PBEsol run on Heusler LiAg₂Sn(110) surface (Fm3̄m), 6.9 Å film finished: work function = 4.27 eV
SevenNet-0 (machine-learned potential) run on Hf2Ti2C3N (R-3m), Nb substituting for Ti, 1 in 8 finished: substitution energy = 0.38 eV
PBE run on zinc-blende AlAs (F-43m), (110) surface, 6.0 Å film finished: ionization potential = 5.23 eV [expt.: AlAs (F-43m): ionisation energy 6 eV]
MACE-MPA-0 (machine-learned potential) run on fcc Ir(001) surface (Fm3̄m), 7.7 Å film finished: surface energy = 2.83 J/m²
PBE run on monoclinic TiSiO₄ (P2), point defect In_Ti (site 2 of 2), 1 in 6 finished: lattice constant a = 5.981 Å, lattice constant b = 5.454 Å, lattice constant c = 9.585 Å, mean distance from the doped site to its 4 nearest neighbours = 2.031 Å, change in volume per atom = 4.125 %
PBE+D3(BJ) run on monoclinic Bi₃AsSe₆ (Cm) finished: volume = 26.9 Å³ per atom
PBE run on tetragonal Cd₂ZnTe₃(100) surface (I4̄m2), 4.6 Å film finished: theoretical band gap = 1.93 eV
PBEsol run on monoclinic ordered PdGe₀.₂₅Si₀.₇₅ (Pm) finished: mean distance from Pd to its 10 nearest neighbours = 2.668 Å